Simulation summary

Compound, Symmetry, Method, States at the Fermi level [per eV per atom]
La3Zn2In3, "Immm, orthorhombic", r²SCAN, 0.47
Ti3GaC, "P2/m, monoclinic", r²SCAN, 0.56
BaSr2Zn2Si2, "R-3m, rhombohedral", r²SCAN+rVV10, 0.31
Ga3Al, "Cmmm, orthorhombic", r²SCAN, 0.36
beta1-Cu3Al, -, r²SCAN, 0.26
Sc4SnC2As, "P-6m2, hexagonal", r²SCAN, 0.20
Y3InO, "C2/c, monoclinic", r²SCAN, 0.39
La4IrPtAu2, "P2/m, monoclinic", r²SCAN, 0.54
Cu2SnTe3, "Fdd2, orthorhombic", r²SCAN+rVV10, 0.052
TiPdAs, P-62m, r²SCAN, 0.13
Ca2Au4Ga3Ge, P-4m2, r²SCAN, 0.37
Rb2Zn5Sb4, "Cmcm, orthorhombic", r²SCAN+rVV10, 0.021